Simulation summary

When VNi₂Si₂ (space group I4/mmm) is calculated with N12, the V/N is 12.1 Å^3/atom.

We ran DFT (PBEsol) on Sr₂IrCuN₂ (space group Pmmm) and found that its V/N is 17.5 Å^3/atom.

We ran HSE06+D3(BJ) on HfSn₂S₆ (space group R3̄) and found that its V/N is 21.9 Å^3/atom.

We ran HSE06 hybrid DFT on ZrTi₂O (space group Cmmm) and found that its V/N is 14.6 Å^3/atom.